Calculated properties

AgZn3F8 (Cm, No. 8) was studied in r2SCAN meta-GGA, where its m*h,∥c equals 1.4 m_e, its hole eff. mass (b direction) equals 4.2 m_e and its mh* normal to the bc plane equals 38 m_e. Within r2SCAN meta-GGA, La2AgSn2 (C2/m, No. 12) is found to have a principal EFG component Vzz at the Ag site of 3.68 ×10²¹ V/m² and an asymmetry parameter of the electric field gradient at Ag of 0.65. K4FeP2S8 (P-1, No. 2) was studied in r2SCAN+rVV10, where its cell volume per atom equals 25.3 Å^3/atom. BaMgPd (P4/nmm) was studied in r2SCAN meta-GGA, where its width of the hyperbolic frequency range equals 0.00 eV and its avg. Im ε_inter for λ from 800 to 2500 nm equals 35.